Simulation summary

## Al adatom on Al-terminated Cmmm Al2Ti(001), minimum-energy unreconstructed termination, axis convention a < b
r²SCAN results
remark: not checked against measurements; this ideal face wouldn't be stable in equilibrium
Vineyard frequency prefactor, [100] crossing hop: 21 THz
absolute value of the imaginary vibrational frequency at the transition state, across [100]: 2.2 THz

## 3C-SiC (F-43m, #216), Zn replacing C, charge state +4, off-site Zn (interstitial–vacancy-like), free-carrier scattering neglected, defect concentration 1×10²⁰ cm⁻³
r2SCAN + T-matrix and Boltzmann transport results
remark: this method missed its lab check on dopants that give free carriers; the defect's scattering is probably a little low; may not be converged in the phonon mesh
loss of lattice thermal conductivity (LTC) at room temperature: 66 %
additional thermal resistivity at room temperature: 3.8 m K/kW

## process HF + Si(OH)3(CH2CH2SiH3) → SiH3(CH2CH3) + SiF(OH)3 in the aqueous phase, 1 M undissociated species in pure water, implicit solvent only
ωB97M-V/SMD//B3LYP-D4 results
remark: checked against only a few measurements; the continuum hydrates HF too weakly
Gibbs free energy of reaction at 25 °C: -142.5 kJ/mol
electronic energy change of the reaction: -135.1 kJ/mol

## the gas-phase dissociative ionization e⁻ + Fe(CO)3 → Fe(CO)2 + CO⁺ + 2 e⁻
r2SCAN-D4//ωB97X-D3(BJ) results
remark: not checked against measurements
0 K thermochemical threshold energy: 16.02 eV

## As substituting for one Ta atom at a depth of 4.0 Å in Al-terminated Al3Ta(110), As shifts off the site during geometry optimization
RPBE on rescaled rev-vdW-DF2 geometries results
remark: the same calculation in rev-vdW-DF2 missed its lab check on pure metals
E_subst for As replacing Ta, with μ(As) = E(AsH3, gas) − (3/2)E(H2, gas) and μ(Ta) = E(solid Ta) per atom: 1.82 eV

## gaseous Ta(NtBu)F⁻, doublet, anion of: (tert-butylimido)fluorotantalum
ωB97X-D3(BJ) results
Hirshfeld charge on Ta: -0.06 e
Hirshfeld charge on the NtBu ligand: -0.58 e
Hirshfeld charge on F: -0.36 e
Hirshfeld atomic spin population of tantalum: 1.02
Hirshfeld spin population on the NtBu ligand: -0.02
Hirshfeld atomic spin population of fluorine: 0.01

## the gas-phase dissociative ionization e⁻ + Si(O)H(OH) → SiO(OH) + H⁺ + 2 e⁻
PBE0-D3(BJ)//ωB97X-D3(BJ) results
remark: not checked against measurements
0 K thermochemical threshold energy: 17.20 eV

## CaCu5 (P6/mmm, #191), r2SCAN-optimized geometry
GGA-PBEsol results
ρ₀λ product along a (constant mean free path approximation): 11.9 ×10⁻¹⁶ Ω m²
product of bulk resistivity and electron mean free path for current along c, with constant mean free path: 6.78 ×10⁻¹⁶ Ω m²
ρ0λ from the directionally averaged conductivity in the constant-mean-free-path approximation: 9.50 ×10⁻¹⁶ Ω m²

## gas-phase reaction Al(CH3CH(CH3)O)Cl2 → AlCl2 + CH3CH(CH3)O
a collision-limit estimate on r2SCAN-D4//PBE0-D3(BJ) with Lindemann falloff results
remark: not checked against measurements
decadic logarithm of the maximum rate coefficient in s⁻¹ at 300 °C in 100 Pa of N2: -21.1

## amorphous Si3N4 with surface densities of 4.3 NH2 and 4.3 NH per nm², reaction RuO4 → RuO4* (in which the surface's Si-N bond parts) at a full inhibitor layer of acetylacetone (enol) (bound by Hacac + NH2* → C5H7O2* + NH3; 3.4 per nm²), 1.16 nm² supercell, gas pressure 10 Pa
transition-state theory on rev-vdW-DF2//r2SCAN+rVV10 results
remark: not checked against measurements; from a constrained structure, not a true saddle; its edge-sharing tetrahedra may be unusually reactive; one patch of a glass that a learned potential made; the final products' energy is unknown; the slab has a lower form; with estimated vibrations
log10 of the site-normalized net reaction rate in s⁻¹ at 150 °C, with competing channels neglected: -31.6
log10 of the site-normalized net reaction rate in s⁻¹ at 250 °C, with competing channels neglected: -25.4
log10 of the site-normalized net reaction rate in s⁻¹ at 350 °C, with competing channels neglected: -21.2

## gas-phase reaction InEtCl2 → InHCl2 + C2H4
ωB97M-V//PBE0-D3(BJ) results
remark: not checked against measurements
enthalpy of activation, ΔH‡, at T = 298 K for one step: 204.3 kJ/mol
Gibbs activation energy of the one-step reaction at 298 K and 1 bar: 210 kJ/mol
Gibbs activation energy of the one-step reaction at 500 K and 1 bar: 212 kJ/mol
Gibbs activation energy of the one-step reaction at 700 K and 1 bar: 214 kJ/mol

## GaAs (F-43m, #216), glide on (111) with slip vector 1/2[1-10], shuffle-type slip, interplanar direction compressed by 3%, energy counted with the work against the fixed normal stress
LDA on r2SCAN geometries results
remark: not checked against measurements
unstable SFE with both in-plane and out-of-plane relaxation: 1057 mJ/m²

## gaseous Mo(cyclo[CH2CHCHCHCHCHCH])(CO)2
ωB97X-D3(BJ) results
molecular dipole moment: 3.88 D

## Al(CH2CHCH2)(C2H5)2* → Al(C2H5)2* + CH2CHCH2* on Al/Co-terminated CoAl(110)
optB88-vdW//rev-vdW-DF2 results
remark: the same calculation in rev-vdW-DF2 missed its lab check; the saddle has no imaginary mode on a rigid slab
transition-state energy referenced to the vapor-phase reactant: -2.56 eV

## a rearranged form of bare β-Ga2O3(010), after replacing 7.3 O per nm² by 2 Cl each, 1.37 nm² cell
r2SCAN+rVV10 results
remark: a rebuilt layer, which a real surface needn't reach
E_VBM − E_vac for the upper half of the slab: -8.29 eV
lowest unoccupied state in the upper half of the slab, referenced to the vacuum level: -4.54 eV

## CH3C(C)CH(ads) → CH3CC(ads) + CH(ads) on Mo3Si(110) with Si termination
r2SCAN+rVV10//rev-vdW-DF2 results
remark: not checked against measurements
reaction energy for separately adsorbed reactants and products: 1.16 eV